crystal	symmetry	theory	remark	magnetic moment [μB/atom]
trigonal scandium monoboride (ScB)	#156	r2SCAN	the magnetic order is undecided	0.01
hexagonal SnGe$_{2}$	#194	r2SCAN	-	0.00
monoclinic divanadium pentoxide (V$_{2}$O$_{5}$)	#5	r²SCAN+rVV10	-	0.00
tetragonal Cd$_{2}$SnSiP$_{4}$	#82	r2SCAN	-	0.00
tetragonal LaInSe$_{3}$	#99	r²SCAN+rVV10	-	0.00
ZnGaAlAs2S	Imm2	HSE06	-	0.00
orthorhombic YCr$_{2}$Fe$_{2}$Al$_{8}$	#69	r2SCAN	-	0.31
YMgAuO3	P3	r2SCAN	-	0.00